CoNi2Se4 [C2/m], (010) surface, 5.4 Å film; PBEsol; workfunction: 5.10 eV
Nb₃B₂ [P4/mbm], (101) surface, 5.8 Å film; r2SCAN+SOC; workfunction: 3.68 eV [experiment: Nb3B2 (P4/mbm): work function = 3.37 eV (298 K)]
HfCoAl₂, (001)-oriented slab, about 13 Å thick (on the ordered crystal's own axes), with Ga for the outermost Al; r²SCAN; workfunction: 4.33 eV
Ta₂NbC₃ [P3̄m1], (101̄0) surface, 10.9 Å film; optB88-vdW; workfunction: 4.09 eV
Ta₄Nb [I4/m], (001) surface, 11.5 Å film; LDA; workfunction: 3.96 eV
Ba₂PdSn₆ [P3̄m1], (101̄0) surface, 5.9 Å film; r²SCAN; workfunction: 3.18 eV
URhIn [P6̄2m], (101̄0) surface, 6.2 Å film; PBEsol; workfunction: 3.21 eV
SrMgZn₂Ge₂ [P3̄m1], (112̄0) surface, 6.4 Å film; r2SCAN+SOC; workfunction: 4.08 eV
IrRh₂NiAl₄ [R3̄m], (101̄0) surface, 6.0 Å film; r2SCAN+rVV10; workfunction: 4.51 eV
Ti₄MoIr₃ [I4/mmm], (100) surface, 8.8 Å film; r²SCAN; workfunction: 4.59 eV
Mg2Pt3Al [Cmmm], (010) surface, 6.2 Å film; PBEsol; workfunction: 4.46 eV
W₅RuIr₄ [P4/mmm], (110) surface, 7.8 Å film; HSE06; workfunction: 4.85 eV
ZrTaC₂ [Pmmn], (010) surface, 9.1 Å film; mBEEF; workfunction: 3.57 eV
Ca3NiAl3Si2 [P-62m], (10-10) surface, 11.8 Å film; HSE06; workfunction: 3.05 eV
Mg₂PtSn [P6₃/mmc], (0001) surface, 16.9 Å film; PBEsol; workfunction: 2.67 eV
NbPd₂Al₃ [P4/mmm], (101) surface, 11.3 Å film; PBEsol; workfunction: 4.51 eV